First-principles data

When Li3P (space group Fm-3m) (temperature: 1000) is calculated with PET-MAD corrected by r²SCAN+rVV10, by classical dynamics at 300 K, the αL(300 K) from MD with a DFT-corrected MLIP is 39.7 ppm/K.